First-principles data

Calculations on Sc4Ni3Ga [R-3m] with DFT-r2SCAN yield a nearest neighbours (Sc–Ni) of 2.66 Å and a nearest neighbours (Sc–Ga) of 2.81 Å. Calculations on Pb₁₂Ta₉O₂₀F₂₉ [I4/m, tetragonal] with DFT-r2SCAN yield a distance to the next valence band of 0.01 eV. With DFT-r2SCAN, we obtain for Ba₃In₂(AsO₄)₄ [P2₁/c, monoclinic] a field gradient Vzz (In) of -3.30 ×10²¹ V/m², a field gradient's asymmetry (In) of 0.84, a quadrupole coupling size (In) of 61.6 MHz and a highest NQR line (In) of 9.65 MHz. Calculations on KTlIn2Cl8 [I-4] with r²SCAN+SOC yield a valence spin splitting of 12 meV and a conduction spin splitting of 99 meV. Calculations on the 155Gd Mössbauer spectrum of perovskite gadolinium indate with DFT-r2SCAN yield an isomer shift against a source in SmPd3 (Gd) of 0.52 mm/s, a quadrupole coupling (Gd) of -8.91 mm/s, a field gradient Vzz (Gd) of -20.2 ×10²¹ V/m² and a field gradient's asymmetry (Gd) of 0.70. Calculations on CuGe₁₃Si₁₇P [Pm, monoclinic] with DFT-r2SCAN yield a formation energy of 0.03 eV per atom. Calculations on MgMnCu₄In₂ [P4/mmm, tetragonal] with DFT-r2SCAN yield an interband ε2 (0.5 eV) of 53, an interband ε2 (0.75 eV) of 27, an interband ε2 (1 eV) of 20, an interband ε2 (1.25 eV) of 17, an interband ε2 (1.5 eV) of 16 and an interband ε2 (2 eV) of 18. With DFT-r2SCAN, we obtain for ScNiIrSi₂ [I4̄m2, tetragonal] (remark: metallic, and in good metals electrons carry most of the heat) a bulk over shear modulus of 2.19, a longitudinal sound speed of 5.86 km/s, a transverse sound speed of 3.12 km/s, a mean sound speed of 3.49 km/s, a Debye temperature of 424 K and a minimum lattice thermal conductivity of 1.1 W/(m K). With DFT-r2SCAN, we obtain for V₂Rh₂Pd [P4/mbm, tetragonal] a states at the Fermi level of 0.71 per eV per atom. Calculations on Sc₆FeSn₂ [P6̄2m, hexagonal] with DFT-r2SCAN (remark: metallic, and in good metals electrons carry most of the heat) yield a bulk over shear modulus of 1.67, a longitudinal sound speed of 5.32 km/s, a transverse sound speed of 3.07 km/s, a mean sound speed of 3.41 km/s, a Debye temperature of 360 K and a minimum lattice thermal conductivity of 0.80 W/(m K). Calculations on C₂₀H₁₂Cl₄N₂O₂ [P1̄, triclinic] with r²SCAN+rVV10 yield an elastic constant (C44) of 10.0 GPa, an elastic constant (C55) of 14.0 GPa, an elastic constant (C66) of 5.5 GPa, an elastic constant (C14) of -0.5 GPa, an elastic constant (C15) of -1.9 GPa and an elastic constant (C16) of 0.1 GPa. Calculations on RbC₃O₃N₇ [Pca2₁, orthorhombic] with DFT-r2SCAN yield an electrons per atom (filled shells, Rb 4p) of 6.0, a band centre from the valence band top (filled shells, Rb 4p) of -8.27 eV, an electrons per atom (filled shells, C 2p) of 2.4, a band centre from the valence band top (filled shells, C 2p) of -5.74 eV, an electrons per atom (filled shells, O 2p) of 4.1 and a band centre from the valence band top (filled shells, O 2p) of -4.24 eV. With DFT-HSE06, we obtain for Li₂SmHoTe₄ [P2/m, monoclinic] (remark: 4f levels left out) a calculated least direct gap of 1.45 eV, a calculated band gap with spin-orbit coupling of 1.17 eV and a calculated least direct gap with spin-orbit coupling of 1.17 eV. With DFT-r2SCAN, we obtain for scandium oxyfluoride (ScOF) [P2₁/c, monoclinic] an elastic constant (C46) of -14.5 GPa. With DFT-r2SCAN, we obtain for potassium orthonitrate (K₃NO₄) [Pnma, orthorhombic] a field gradient Vzz (N) of 0.176 ×10²¹ V/m², a field gradient's asymmetry (N) of 0.87, a quadrupole coupling size (N) of 0.087 MHz and a highest NQR line (N) of 0.084 MHz. Calculations on Sc₄BiSbTe₂ [P2/m, monoclinic] with r²SCAN+rVV10 yield a permittivity at 633 nm (ε1) of 6.9 and a permittivity at 633 nm (ε2) of 9.1. With DFT-r2SCAN, we obtain for BaMg₂Au₃ [Cmcm, orthorhombic] a colour CIELAB (L*) of 83, a colour CIELAB (a*) of 1, a colour CIELAB (b*) of 4 and a colour CIELAB (C*) of 4. With r²SCAN+rVV10, we obtain for Cs₃BaPb₂Cl₉ [P3̄m1, trigonal] a mean electron effective mass of 0.64 electron masses. With DFT-r2SCAN, we obtain for TaRuAu [I4mm] a mean Bader charge (Ta) of 1.51 e, a mean Bader charge (Ru) of -0.64 e and a mean Bader charge (Au) of -0.87 e. With DFT-r2SCAN, we obtain for MnNi₉Si₂ [P4/mmm, tetragonal] a mean Bader basin volume (Mn) of 9.9 Å³, a mean Bader basin volume (Ni) of 10.7 Å³ and a mean Bader basin volume (Si) of 10.8 Å³. Calculations on VMn₂Ru [F4̄3m, cubic] with DFT-r2SCAN yield a permittivity at 633 nm (ε1) of 9.5 and a permittivity at 633 nm (ε2) of 28. Calculations on Ti2V2O7 [C2/m] with DFT-HSE06 yield a calculated band gap of 2.96 eV. Calculations on Ba₄YU₃O₁₂ [C2/m, monoclinic] with r²SCAN+U yield an electron mass (at 12° from the normal to the ab plane) of 3.4 m_e, an electron mass (along b) of 4.0 m_e and an electron mass (at 12° from a) of 19 m_e. Calculations on LaIr₆Ge₄ [P6̄m2, hexagonal] with DFT-r2SCAN yield a mean Bader charge (La) of 1.63 e, a mean Bader charge (Ir) of -0.60 e and a mean Bader charge (Ge) of 0.50 e. With DFT-r2SCAN, we obtain for Ba₅In₄ [C2/m, monoclinic] a mean Bader basin volume (Ba) of 35.5 Å³ and a mean Bader basin volume (In) of 49.1 Å³. With r²SCAN+rVV10, we obtain for CrSiSe₃ [R3̄, rhombohedral] a mean electron effective mass of 1.10 electron masses. Calculations on Hf3ZnC2 [P63/mmc] with DFT-r2SCAN yield an electrons per atom (filled shells, Hf 5d) of 2.9, an electrons per atom (filled shells, Zn 3d) of 9.9, a band centre from the Fermi level (filled shells, Zn 3d) of -6.84 eV, an electrons per atom (filled shells, C 2p) of 3.4 and a band centre from the Fermi level (filled shells, C 2p) of -3.28 eV. Calculations on Li₄CdO₃ [R3̄m, rhombohedral] with DFT-r2SCAN yield a mean Bader charge (Li) of 0.87 e, a mean Bader charge (Cd) of 1.18 e and a mean Bader charge (O) of -1.56 e. Calculations on Li₂AgLaBr₆ [R3, rhombohedral] with r²SCAN+rVV10 yield a field gradient Vzz (Ag) of 2.41 ×10²¹ V/m², a field gradient's asymmetry (Ag) of 0.00, a field gradient Vzz (La) of 3.83 ×10²¹ V/m², a field gradient's asymmetry (La) of 0.00, a quadrupole coupling size (La) of 19.1 MHz and a highest NQR line (La) of 4.09 MHz. With DFT-r2SCAN, we obtain for Ba2ScO3Br [P4/nmm] a bulk modulus of 54 GPa. Calculations on TaPt3Cu [C2/c] with DFT-r2SCAN yield an absorption of a small sphere in water (400 to 700 nm) of 11 μm²/μm³ and an absorption of a small sphere in water (700 to 1350 nm) of 4.4 μm²/μm³. With r²SCAN+U, we obtain for Ba₂Co(OH)₆ [P2₁/c, monoclinic] a bulk modulus of 44 GPa.